Q: What does r²SCAN+rVV10 give for the reaction Mo(C6H6)2 → C12H11Mo* + H* (by C-H scission) at a full inhibitor layer of bis(dimethylamino)dimethylsilane (bound by SiMe2(NMe2)2 → SiC4H12N* + C2H6N*; 1.3 per nm²), less one molecule per cell, on clean (110) facet of W (cell footprint 1.48 nm²) (remark: not checked against measurements; a structure isn't fully relaxed)?
A: The transition-state energy (relative to the separated reactants) is -3.81 eV, the shift of the transition-state energy by the inhibitor (inhibited less uninhibited surface, each at its best site) is 0.04 eV and the reaction energy (from the separated reactants to the adsorbed products) is -4.50 eV.

Task: estimate the HSE06 on r²SCAN geometries result for an O atom (bonded to 1 In, 1 Ga and 2 Zn; 3.77 Å from the defect) at interstitial H (charge +1; as a hydroxyl; nearest metals Zn at 2.3 Å, Zn at 2.4 Å, Zn at 2.4 Å, In at 2.5 Å and Ga at 3.0 Å) in amorphous InGaZnO_x (In/Ga/Zn molar ratio 4/2/3) (remark: such values missed their lab check; a learned potential made the glass).
Answer: quadrupole coupling C_Q of ¹⁷O -2.29 MHz

Task: estimate the LAK with a full core hole on r²SCAN geometries result for an O atom (neighbours Ga at 1.84 Å (which has 4 O), Zn at 1.88 Å (3 O), In at 2.15 Å (5 O); 2.98 Å from the defect) at an O vacancy (charge +2; the missing O was bonded to 1 In, 1 Ga and 1 Zn; nearest metals In at 2.2 Å, Zn at 2.2 Å, Ga at 2.8 Å, Zn at 3.1 Å and In at 3.5 Å) in reduced-density amorphous InGaZnO4 (ρ = 5.24 g cm⁻³) (broadening of 1 eV, energy axis shifted so the ZnO peak matches experiment) (remark: not checked against measurements; a learned potential made the glass; includes a lasting rearrangement of the glass).
Answer: peak cross-section of the O K-edge absorption (1st of 5 peaks) 1.06 Mb, peak cross-section of the O K-edge absorption (2nd of 5 peaks) 0.73 Mb, peak cross-section of the O K-edge absorption (3rd of 5 peaks) 0.52 Mb, peak cross-section of the O K-edge absorption (4th of 5 peaks) 0.52 Mb and peak cross-section of the O K-edge absorption (5th of 5 peaks) 0.46 Mb

Q: What does harmonic transition-state theory on rev-vdW-DF2 give for the reaction COOH(a) → CO2(a) + H(a) on PtSi(011), Si termination, b < a < c axis convention (remark: this method missed its lab check on barriers)?
A: The log10 of the forward rate constant in s⁻¹ (200 °C) is 5.9, the log10 of the forward rate constant in s⁻¹ (300 °C) is 6.8, the log10 of the forward rate constant in s⁻¹ (400 °C) is 7.5 and the log10 of the backward rate constant in s⁻¹ (300 °C, per site at unit coverages) is 1.9.

Task: estimate the HISS result for interstitial O near the interface of amorphous Al2O3 on amorphous InGaZn4O7 (5.4 Å into the amorphous Al2O3 from interface 2, bonded to 1 O at charge +2, bonded to 4 Al at charge -2) (remark: one site in one model; shallow levels aren't counted; the defect moves or rebonds away from this site; its depth differs with its charge).
Answer: stable charge with the Fermi level at the VBM of amorphous InGaZn4O7 2 e and stable charge with the Fermi level at the CBM of amorphous InGaZn4O7 -2 e

Task: estimate the ωB97M-V//ωB97X-D3(BJ) result for the gas-phase dissociation GeCl3(acac)⁺ (rearranged) → GeCl3 + acac⁺ (rearranged) (acac: acetylacetonato) (remark: not checked against measurements).
Answer: dissociation energy at 0 K 2.34 eV

Q: What does r²SCAN give for vanadium at a substitutional site in Ta in Im-3m (remark: the same calculation in PBEsol missed its lab check)?
A: The isotropic principal value of the elastic dipole (positive if it expands the crystal) is -4.1 eV.

Q: What does r²SCAN with HSE06 band edges give for As at the In position (As_In) in Al7InN8 in Cm (alloy with ordered site occupancies) (remark: a further charge may be stable)?
A: The highest stable charge is 2 e and the lowest stable charge is 0.00 e.

Task: estimate the PBEsol result for an N vacancy in a stack of amorphous HfO2 and amorphous SiO2 between TiN(001) electrodes with 1.7 more O per nm² (4.2 Å inside the electrode from interface 1 (with the amorphous HfO2), at a site bonded to 6 Ti, 8.6×10¹³ per cm²) (remark: one site in one model; only its sign was checked against measurements).
Answer: shift of the electron barrier (positive if the effective work function rises) -0.01 eV

Q: What does ωB97M-V//ωB97X-D3(BJ) give for gaseous RhO⁻ (triplet, anion of: rhodium monoxide)?
A: The electronic energy of the quintet relative to the triplet is 0.34 eV.

Task: estimate the B2GP-PLYP-D3(BJ)//ωB97X-D3(BJ) result for the gas-phase dissociative electron attachment e⁻ + PhCHO → Ph⁻ + HCO (parent molecule: benzaldehyde) (remark: not checked against measurements).
Answer: thermochemical threshold energy at 0 K 3.14 eV

Q: What does HSE06-D3(BJ)//r²SCAN+rVV10 give for the etch step (*Si)2(*SiH)Si(NH2) + HCl(g) → (*Si)2(*SiH)SiCl + NH3(g) (HCl replacing NH2) on silicon (100)-(2×1) surface whose dimers each carry one NH2 and one H, with NH2 always on the same side of the row (computational cell spanning 1.18 nm² in the surface plane) (remark: its k-points omit Γ, so the gap may be too wide)?
A: The calculated gap of the thin slab with its surface states (before the step) is 1.96 eV, the highest occupied level of the slab (before the step, relative to vacuum) is -4.84 eV, the lowest unoccupied level of the slab (before the step, relative to vacuum) is -2.87 eV, the calculated gap of the thin slab with its surface states (after the step, with any gaseous product gone) is 2.00 eV, the highest occupied level of the slab (after the step, with any gaseous product gone, relative to vacuum) is -5.12 eV and the lowest unoccupied level of the slab (after the step, with any gaseous product gone, relative to vacuum) is -3.12 eV.

Task: estimate the PBE0-D3(BJ)//ωB97X-D3(BJ) result for the vapor-phase elimination of atomic Cl from GeCl(NH2)3 to give Ge(NH2)3 (remark: not checked against measurements).
Answer: bond dissociation energy at 0 K 4.20 eV

Task: estimate the transition-state theory on PBEsol with r²SCAN+rVV10's prefactor result for an Al monomer at a close-packed step on Mo(110) (remark: the same calculation in r2SCAN+rVV10 missed its lab check on barriers).
Answer: rate per path of hopping on the terrace (25 °C) 33000 s⁻¹, rate per path of hopping on the terrace (100 °C) 1.4e+06 s⁻¹, rate per path of hopping on the terrace (250 °C) 1e+08 s⁻¹ and rate per path of hopping on the terrace (400 °C) 1.1e+09 s⁻¹

Q: What does transition-state theory on r²SCAN on r²SCAN+rVV10 geometries give for one HF molecule in amorphous SiN:H network in which H makes up 20% of the atoms (Si44N62H26 cell) (remark: not checked against measurements; the glass is a bond-switching model; for the intact gas, which may also react with the glass; may be too low, as a cell with no path isn't counted; uncertain by an order of magnitude or more; a real film may be far more permeable; in some cells one of the path's saddles is unconfirmed, so the barrier may be too low)?
A: The log10 of the permeability in mol/(m s Pa) (dilute gas, 200 °C, median over 3 cells) is -19.4 and the log10 of the permeability in mol/(m s Pa) (dilute gas, 400 °C, median over 3 cells) is -18.2.

Q: What does ωB97M-V//ωB97X-D3(BJ) give for the gas-phase dissociation nPrCHO⁺ → CH2CHO⁺ (rearranged) + C2H5 (parent molecule: butanal) (remark: not checked against measurements)?
A: The dissociation energy at 0 K is 2.79 eV.

Task: estimate the PBEsol ΔSCF on r²SCAN+rVV10 geometries result for a C atom (bonded to H and 2 C; C-C 1.40 to 1.41 Å; one of 2 alike) of intact adsorbed ZrCp(NMe2)3 on clean α-Al2O3(0001) surface (adsorbate coverage of 0.73 per nm²) (remark: its lab check passed, but had no case like this; partly dissociated, with a bond stretched by over 18%; at best metastable, as a reacted form is lower).
Answer: core-level C 1s binding energy (from the vacuum level of the adsorbate-free surface, calibrated to one measured line) 289.50 eV

Q: What does ωB97M-V//ωB97X-D3(BJ) give for the gas-phase addition Nb((CH3)3CN)(N(CH3)2)3 + HCl → Nb((CH3)3CNH)(N(CH3)2)3Cl?
A: The Eckart tunneling factor at the highest transition state (100 °C) is 1, the Eckart tunneling factor at the highest transition state (200 °C) is 1, the Eckart tunneling factor at the highest transition state (300 °C) is 1 and the Eckart tunneling factor at the highest transition state (400 °C) is 1.

Q: What does RPBE give for Zn at the Σ3 (111)[1-10] symmetric tilt grain boundary (coherent twin) in fcc Cu (1.51 solute atoms per nm²) (remark: the same calculation in r2SCAN missed its lab check; the solute's site lies off the boundary plane)?
A: The segregation energy from its most stable site in bulk Cu (negative if bound) (most stable site) is 0.00 eV.

Task: estimate the HSE06 result for a B–B defect pair (B_C–B_C) in 4H-SiC in P63mc (lowest-energy configuration for each charge state) (remark: not checked against measurements).
Answer: change in formation energy at a hydrostatic volume change of -1.5% (charge 0) 185 meV, change in formation energy at a hydrostatic volume change of +1.5% (charge 0) -186 meV, change in formation energy at -2% biaxial strain in the (001) plane (charge 0) 176 meV, change in formation energy at +2% biaxial strain in the (001) plane (charge 0) -254 meV, change in formation energy at -1% strain under uniaxial stress along [100] in the most favourable orientation (charge 0) -145 meV and change in formation energy at +1% strain under uniaxial stress along [100] in the most favourable orientation (charge 0) -133 meV

Task: estimate the PBEsol result for the band of the O-H stretch of weakly hydrogen-bonded OH bonded to Si (the higher in wavenumber of 2 such; one mode per cell) at the reacting site before the step O-HfCl3* + NH3 → O-HfCl2(NH2)* + HCl (earlier: HfCl4 binds at O-H and loses Cl as HCl) on (101)-oriented alpha-cristobalite SiO2 with 4.9 Q3 Si-OH surface sites per nm² (cell covering 1.6 square nanometres) (remark: not checked against measurements).
Answer: infrared intensity (per cell, field normal to the surface) 1.2 km/mol

Task: estimate the PBEsol result for the asymmetric 35.4° grain boundary (1 -4 1)/(-11 -4 5) (Σ27) in bcc Nb (remark: not checked against measurements; may depend on the cell's size).
Answer: grain boundary energy 1.2 J/m²

Q: What does r²SCAN+rVV10 give for the band of the scissor of NH2 bonded to Al and Hf (mixed with the scissor of NH2 bonded to Al; one mode per cell) at the reacting site after the step N-H* + HfCl4 → N-HfCl3* + HCl on AlN(10-10) slab with a single H adsorbed on every top-layer N and a single NH2 on every top-layer Al (cell covering 0.9 square nanometres) (remark: not checked against measurements; noisy force constants; the product may have lower forms)?
A: The infrared intensity (per cell, field normal to the surface) is 6.6 km/mol.

Task: estimate the r²SCAN with HSE06 band edges result for Ca at the Y position (Ca_Y) in cubic Y2O3 in Ia-3 (8a site, 6-fold coordinated by O, average neighbour distance 2.28 Å, with elemental reservoirs) (remark: not checked against measurements).
Answer: formation energy with Fermi level in mid gap 2.48 eV and most stable charge with Fermi level in mid gap -1 e